We ran rev-vdW-DF2 on the reaction Hf(N(CH3)2)3N* → Hf(N(CH3)2)3* + N* on Hf/N-terminated HfN(100) (remark: this method missed its lab check; the program warned about an electronic state) and found that its activation energy (Ea) relative to the adsorbed reactant state is 2.95 eV.

We ran transition-state theory on RPBE with r²SCAN+rVV10's prefactor on an isolated Ru adatom on a monolayer of W grown pseudomorphically on Ru(0001) (remark: not checked against measurements; the added element's arrangement is assumed) and found that its hop frequency per pathway in the easiest direction at 25 °C is 1e+06 s⁻¹, its hop frequency per pathway in the easiest direction at 100 °C is 2.1e+07 s⁻¹, its hop frequency per pathway in the easiest direction at 250 °C is 6.3e+08 s⁻¹ and its hop frequency per pathway in the easiest direction at 400 °C is 4.2e+09 s⁻¹.